{"compound": "single Cl₂ molecule on pristine free-standing 2D SiO₂ (hexagonal bilayer)", "method": "rev-vdW-DF2 on r²SCAN+rVV10 geometries", "remark": "r2SCAN+rVV10 missed its lab check on the few such cases measured; partly strain, at r2SCAN+rVV10's lattice constant", "energy relative to the free gas (at the transition state for passing through) [eV]": 1.58, "barrier to pass through the sheet from its physisorption well [eV]": 1.80, "barrier from its well within the opening to the highest point of its way through [eV]": 0.63}
{"compound": "one Kr atom on free-standing monolayer h-BN with a six-atom hole (one ring) whose 6 rim atoms each carry one H", "method": "HSE06-D3(BJ) on r²SCAN+rVV10 geometries", "remark": "r2SCAN+rVV10 missed its lab check on the few such cases measured; partly strain, at r2SCAN+rVV10's lattice constant", "energy relative to the free gas (at the transition state for passing through) [eV]": 2.24, "barrier to pass through the sheet from its physisorption well [eV]": 2.37}
{"compound": "isolated xenon atom on freestanding graphene with a one-ring, six-atom nanopore whose 6 rim carbons are replaced by oxygen", "method": "r²SCAN+rVV10", "remark": "r2SCAN+rVV10 missed its lab check on the few such cases measured", "energy relative to the free gas (at the transition state for passing through) [eV]": 1.44, "adsorption energy (in its physisorption well, negative if bound) [eV]": -0.181, "barrier to pass through the sheet from its physisorption well [eV]": 1.62}
{"compound": "isolated Ne atom on a suspended pristine bilayer of hexagonal SiO₂", "method": "rev-vdW-DF2 on r²SCAN+rVV10 geometries", "remark": "r2SCAN+rVV10 missed its lab check on the few such cases measured; partly strain, at r2SCAN+rVV10's lattice constant", "energy relative to the free gas (at the transition state for passing through) [eV]": 0.254, "barrier to pass through the sheet from its physisorption well [eV]": 0.296, "barrier from its well within the opening to the highest point of its way through [eV]": 0.324}
{"compound": "one He atom on free-standing monolayer 1H-MoS2 with one Mo vacancy", "method": "r²SCAN+rVV10", "remark": "r2SCAN+rVV10 missed its lab check on the few such cases measured", "energy relative to the free gas (at the transition state for passing through) [eV]": 1.43, "adsorption energy (in its physisorption well, negative if bound) [eV]": -0.011, "energy relative to the free gas (in its well within the opening) [eV]": 0.69, "barrier to pass through the sheet from its physisorption well [eV]": 1.45, "barrier from its well within the opening to the highest point of its way through [eV]": 0.74}
{"compound": "complex of one O₂ molecule with a free-standing hexagonal BN monolayer whose pore (one missing six-atom ring) is lined by 6 H atoms, one per rim atom", "method": "rev-vdW-DF2 on r²SCAN+rVV10 geometries", "remark": "r2SCAN+rVV10 missed its lab check on the few such cases measured; the molecule can also react with the sheet; partly strain, at r2SCAN+rVV10's lattice constant", "energy relative to the free gas (at the transition state for passing through) [eV]": 1.00, "barrier to pass through the sheet from its physisorption well [eV]": 1.10}
{"compound": "single H₂ molecule on a suspended graphene membrane with a nanopore left by one missing six-membered ring and 6 oxygen atoms replacing the rim carbons", "method": "rev-vdW-DF2 on r²SCAN+rVV10 geometries", "remark": "r2SCAN+rVV10 missed its lab check on the few such cases measured; partly strain, at r2SCAN+rVV10's lattice constant", "energy relative to the free gas (at the transition state for passing through) [eV]": 0.039, "barrier to pass through the sheet from its physisorption well [eV]": 0.105}
{"compound": "one O2 molecule on free-standing monolayer 1H-WS2 with two S vacancies, one in each face and as close as they can be", "method": "r²SCAN+rVV10", "remark": "r2SCAN+rVV10 missed its lab check on the few such cases measured; one such state, which may not be the lowest", "energy relative to the free gas (dissociated and chemisorbed) [eV]": -8.99}
{"compound": "one He atom on free-standing graphene with a Stone-Wales defect", "method": "RPBE-D3(0) on r²SCAN+rVV10 geometries", "remark": "r2SCAN+rVV10 missed its lab check on the few such cases measured; partly strain, at r2SCAN+rVV10's lattice constant", "energy relative to the free gas (at the transition state for passing through) [eV]": 5.50, "barrier to pass through the sheet from its physisorption well [eV]": 5.53}
{"compound": "one H2 molecule on free-standing monolayer 1H-MoS2 with two S vacancies, one in each face and as close as they can be", "method": "HSE06-D3(BJ) on r²SCAN+rVV10 geometries", "remark": "r2SCAN+rVV10 missed its lab check on the few such cases measured; one such state, which may not be the lowest", "energy relative to the free gas (dissociated and chemisorbed) [eV]": -1.10}
{"compound": "one Ne atom on free-standing monolayer 1H-MoS2 with O in place of one S of the upper face", "method": "HSE06-D3(BJ) on r²SCAN+rVV10 geometries", "remark": "r2SCAN+rVV10 missed its lab check on the few such cases measured; bonds of the sheet break open; new bonds form within the sheet; partly strain, at r2SCAN+rVV10's lattice constant", "energy relative to the free gas (at the transition state for passing through) [eV]": 8.30}
{"compound": "one Ne atom on free-standing pristine graphene", "method": "HSE06-D3(BJ) on r²SCAN+rVV10 geometries", "remark": "r2SCAN+rVV10 missed its lab check on the few such cases measured; bonds of the sheet break open; partly strain, at r2SCAN+rVV10's lattice constant", "energy relative to the free gas (at the transition state for passing through) [eV]": 16.29, "barrier to pass through the sheet from its physisorption well [eV]": 16.32}
{"compound": "one Xe atom on free-standing monolayer h-BN with a triangular nine-atom hole (six B and three N) whose 9 rim atoms each carry one H", "method": "HSE06-D3(BJ) on r²SCAN+rVV10 geometries", "remark": "r2SCAN+rVV10 missed its lab check on the few such cases measured; partly strain, at r2SCAN+rVV10's lattice constant", "energy relative to the free gas (at the transition state for passing through) [eV]": 0.36, "barrier to pass through the sheet from its physisorption well [eV]": 0.60}
{"compound": "one Ar atom on free-standing graphene with a divacancy whose 4 rim atoms are replaced by N", "method": "RPBE-D3(0) on r²SCAN+rVV10 geometries", "remark": "r2SCAN+rVV10 missed its lab check on the few such cases measured; partly strain, at r2SCAN+rVV10's lattice constant", "energy relative to the free gas (at the transition state for passing through) [eV]": 6.28, "barrier to pass through the sheet from its physisorption well [eV]": 6.38}
{"compound": "one H2O molecule on free-standing monolayer 1H-WSe2 with two Se vacancies, one in each face and as close as they can be", "method": "HSE06-D3(BJ) on r²SCAN+rVV10 geometries", "remark": "r2SCAN+rVV10 missed its lab check on the few such cases measured; one such state, which may not be the lowest", "energy relative to the free gas (dissociated and chemisorbed) [eV]": -2.25}
{"compound": "one Ar atom on free-standing monolayer h-BN with a ten-atom hole (two fused rings) whose 8 rim atoms each carry one H", "system": "the relaxed defect's two sides differ, and one is called the upper", "method": "r²SCAN+rVV10", "remark": "r2SCAN+rVV10 missed its lab check on the few such cases measured", "energy relative to the free gas (at the transition state for passing through) [eV]": 0.238, "adsorption energy (in its physisorption well on the upper side, negative if bound) [eV]": -0.107, "barrier to pass through the sheet from its physisorption well on the upper side [eV]": 0.34}